Calculated properties

gas-phase abstraction Mo(N(CH3)2)4 + H → Mo(CH3NCH2)(N(CH3)2)3 + H2 by transition-state theory with Eckart tunneling on r2SCAN-D4//ωB97X-D3(BJ) (remark: not checked against measurements; in ωB97M-V at 300 °C it's limited by collisions, so only an upper bound; part of the path wasn't followed, so the barrier may be higher; overstated, as the saddle lies below the reactants) → log10 of the rate constant in cm³ molecule⁻¹ s⁻¹ (100 °C, high-pressure limit) -8.7, log10 of the rate constant in cm³ molecule⁻¹ s⁻¹ (200 °C, high-pressure limit) -8.6, log10 of the rate constant in cm³ molecule⁻¹ s⁻¹ (300 °C, high-pressure limit) -8.6, log10 of the rate constant in cm³ molecule⁻¹ s⁻¹ (400 °C, high-pressure limit) -8.5
tin-doped 4H-SiC (P6_3mc) containing 1.3×10²¹ cm⁻³ of substitutional Sn_Si (2.78% of that sublattice), periodic array of neutral dopants, site beside 4 C (hexagonal), at the undoped r2SCAN lattice, site symmetry 3m, no spin-orbit coupling by LAK on r2SCAN geometries (remark: not checked against measurements; another form is close in energy, and other methods may prefer it) → band velocity relative to the undoped band's (corrected for the array's band folding, conduction band, at the level that one electron per dopant would reach) 1, spectral weight kept by the unfolded band (conduction band, at the level that one electron per dopant would reach) 96 %, share of the band on Sn (conduction band, at the level that one electron per dopant would reach) 2.3 %, share of the band on the replaced atom before doping (conduction band, at the level that one electron per dopant would reach) 1.9 %
gaseous AlCl(OH)2 by PBE0-D3(BJ) → Al-Cl distance (centre to ligand) 2.081 Å, Al-O distance (centre to ligand) 1.683 Å, intrinsic atomic orbital charge on the central Al 1.38 e, Bader charge on the central Al 2.49 e
single Ne atom on freestanding graphene with a pore formed by removing one C₆ ring and replacing the 6 edge atoms with N by rev-vdW-DF2 on r2SCAN+rVV10 geometries (remark: r2SCAN+rVV10 missed its lab check on the few such cases measured) → adsorption energy (in its physisorption well, negative if bound) -0.049 eV
polar orthorhombic (Pca21) ZrO2 with C on 6.25% of the cation sites, stress-free, one quasi-random Zr30C2O64 cell by DFT-HSE06 (remark: not checked against measurements) → computed band gap (counting any defect levels) 5.3 eV
ZrO2:Mg (3.12 cat%) in the monoclinic P21/c phase with compensating V_O on 1.56% of sites, clamped to the polar phase's (001) plane at -3% biaxial strain, in its own lowest orientation, one quasi-random Zr31MgO63 cell by DFT-PBEsol (remark: not checked against measurements) → shortest edge of the pseudocubic cell 4.897 Å, middle edge of the pseudocubic cell 5.090 Å, longest edge of the pseudocubic cell 5.424 Å
gas-phase reaction Hf(CH3O)3Cp + C6H5OH → Hf(OC6H5)(CH3O)2Cp + CH3OH, second reactant: a molecular model of a phenolic hydroxyl; surface modeled: an oxidised carbon mask, or a resist by ωB97M-V//ωB97X-D3(BJ) → Eckart tunneling factor at the highest transition state (100 °C) 1, Eckart tunneling factor at the highest transition state (200 °C) 1, Eckart tunneling factor at the highest transition state (300 °C) 1, Eckart tunneling factor at the highest transition state (400 °C) 1
a-InGaZnO4 at a low density of 5.24 g/cm³, hydroxyl's H at an O vacancy holding two H (charge +2) by DFT-r2SCAN (remark: such values missed their lab check, which had only other elements; a learned potential made the glass; some sites include a lasting rearrangement of the glass) → size of the quadrupole coupling C_Q of ²H (mean over 8 sites) 0.263 MHz, size of the quadrupole coupling C_Q of ²H (lowest of 8 sites) 0.180 MHz, size of the quadrupole coupling C_Q of ²H (highest of 8 sites) 0.310 MHz, scatter (1σ) of the size of the quadrupole coupling C_Q of ²H (over 8 sites) 0.045 MHz
cubic MgO (110) slab model (rock salt, Fm-3m, 16 cation layers, no substrate), bare by r2SCAN+rVV10 (remark: not checked against measurements) → mean bond length of O bound to 4 cations (at the surface) 2.06 Å, mean Bader charge of O bound to 4 cations (at the surface) -1.64 e
polar orthorhombic (Pca21) Hf0.5Zr0.5O2, (111) film at -3% biaxial strain, one quasi-random Hf16Zr16O64 cell, single domain, axis 1 the long one and 3 along the polarization as counted from fluorite by r2SCAN+rVV10 (remark: not checked against measurements) → elastic constant C11 463 GPa, elastic constant C22 425 GPa, elastic constant C33 386 GPa, elastic constant C23 142 GPa, elastic constant C13 148 GPa, elastic constant C12 199 GPa
Al–Fe pair (neutral atoms, isolated), lowest electronic state found, relative to the separate atoms by scalar-relativistic PBE0 (remark: not checked against measurements) → interaction energy (1 Å apart) 56.32 eV, interaction energy (1.1 Å apart) 35.60 eV, interaction energy (1.2 Å apart) 22.64 eV, interaction energy (1.3 Å apart) 14.60 eV, interaction energy (1.4 Å apart) 9.467 eV, interaction energy (1.5 Å apart) 5.907 eV
reaction Mo((CH3)3CN)2(N(CH3)2)2(NH)* → Mo((CH3)3CN)2(N(CH3)2)2* + NH* on Mo/N-terminated β-Mo2N(001) by optB88-vdW//rev-vdW-DF2 (remark: the same calculation in rev-vdW-DF2 missed its lab check) → activation barrier from the adsorbed reactant 0.55 eV
yttrium-doped GaN, rocksalt phase, doping level 50% of cation sites, stress-free, one quasi-random Ga24Y24N48 cell by r2SCAN+rVV10 → mean Bader charge of Ga 1.55 e, mean Bader charge of Y 2.01 e, mean Bader charge of N -1.78 e
an O vacancy with added 2 F near the interface of amorphous HfO2 on amorphous In2O3, 1.0 Å into the amorphous HfO2 from interface 1 by HISS (remark: one site in one model; shallow levels aren't counted) → stable charge across the gap of amorphous In2O3 0.00 e
tetragonal copper dialuminide in I4/mcm, tetragonal, freestanding 1.1-nm-thick (100)-oriented thin film, 11 atomic layers, both faces Al-terminated and cut 1.09 Å above the next Al layer, 300 K, current along [010] by PBEsol on rescaled r2SCAN geometries (remark: not checked against measurements) → ballistic conductance per width (Fermi level shifted by -0.2 eV) 12.3 G₀/nm, ballistic conductance per width (Fermi level shifted by -0.1 eV) 12.4 G₀/nm, ballistic conductance per width (Fermi level shifted by +0.1 eV) 13.1 G₀/nm, ballistic conductance per width (Fermi level shifted by +0.2 eV) 13.4 G₀/nm
ZrO2 (polar orthorhombic Pca2₁) doped with Dy on 6.25% of the cation sublattice and charge-balanced by vacancies on 1.56% of O sites, stress-free, one quasi-random Zr30Dy2O63 cell, uniform polarization reversal with the polar and spacer layers swapping roles by DFT (LDA) (remark: the same calculation in r2SCAN+rVV10 missed its lab check; real films switch at far lower fields) → intrinsic coercive field from the path's steepest slope (forward) 8.7 MV/cm, intrinsic coercive field from the path's steepest slope (backward) 7.1 MV/cm
Cl–Ga pair (neutral atoms, isolated), lowest electronic state found by scalar-relativistic r2SCAN → highest occupied orbital energy (0.2 Å apart) -4.08 eV, highest occupied orbital energy (0.25 Å apart) -2.85 eV, highest occupied orbital energy (0.3 Å apart) -4.20 eV, highest occupied orbital energy (0.35 Å apart) -3.85 eV, highest occupied orbital energy (0.4 Å apart) -3.64 eV, highest occupied orbital energy (0.45 Å apart) -3.83 eV
wurtzite-structure GaN containing 4.17 at.% lithium and 8.33 at.% silicon relative to total cations, stress-free, one quasi-random Ga42Si4Li2N48 cell by r2SCAN+rVV10 → volume per cation site 22.17 Å³, c/a ratio 1.626, mean internal parameter u 0.3768
w-aluminum nitride, substitutional Bi on the Al site, neutral, 1e20 defects/cm³, averaged over directions by PBEsol (partly with r2SCAN force constants) + T-matrix and Boltzmann transport (remark: the same calculation in r2SCAN missed its lab check) → reduction of the lattice thermal conductivity at 300 K 71 %, added thermal resistivity at 300 K 8.0 m K/kW
the gas-phase reaction Mg(Me-amd)2 + H2O → Mg(OH)(Me-amd) + HMe-amd, Me-amd: N,N'-dimethylacetamidinato by ωB97M-V//PBE0-D3(BJ) (remark: not checked against measurements; the saddle lies below the separated products; the reactants first form a complex; the barrier from the reactants' complex may be much higher) → activation enthalpy at 298 K (one step, from separated reactants) -43.5 kJ/mol, Gibbs energy of activation at 298 K and 1 bar (one step, from separated reactants) 4 kJ/mol, Gibbs energy of activation at 500 K and 1 bar (one step, from separated reactants) 37 kJ/mol, Gibbs energy of activation at 700 K and 1 bar (one step, from separated reactants) 70 kJ/mol
perovskite LaYO3, stress-free, space group Pnma, pseudocubic axes a ≤ b ≤ c, single domain at 0 K and fixed strain by DFT-PBEsol (remark: not checked against measurements) → permittivity between fields of ±1 MV/cm (along c) 70.4, polarization induced by 1 MV/cm (along c) 6.14 μC/cm², energy density stored at 1 MV/cm (along c) 3.22 J/cm³
ruthenium (0001) surface, bare before adsorption, with 23.8 × 10¹⁴ H atoms/cm² adsorbed, reaction 1/2 H2(g) → H(surface), 0.76 nm² cell by RPBE//r2SCAN+rVV10 (remark: r2SCAN+rVV10 missed its lab check) → mean reaction energy (from zero up to this coverage) -0.11 eV, mean reaction energy (from 15.9 per nm² up to this coverage) 0.48 eV
the reaction SiF3N(CH3)2* → N(CH3)2* + SiF3* on Si-terminated C54-TiSi2(111) by harmonic transition-state theory on RPBE//rev-vdW-DF2 (remark: the barrier may be too low, as DFT didn't follow the whole path; DFT didn't follow the whole path; the reactant is unbound in this method, so this means little) → log10 of the forward rate constant in s⁻¹ (200 °C) 2.1, log10 of the forward rate constant in s⁻¹ (300 °C) 3.7, log10 of the forward rate constant in s⁻¹ (400 °C) 4.9
amorphous mixed oxide of indium, gallium and zinc in the atomic proportions 4:2:3, O atom (bonded to 1 In, 1 Ga and 1 Zn; 2.67 Å from the defect) at interstitial H (charge -1; as H on metal; nearest metals Zn at 1.7 Å, Zn at 1.8 Å, In at 2.4 Å, In at 3.2 Å and Ga at 3.2 Å) by LAK on r2SCAN geometries (remark: such values missed their lab check; a learned potential made the glass; usually not the lowest form at this charge; includes a lasting rearrangement of the glass) → quadrupole coupling C_Q of ¹⁷O 4.48 MHz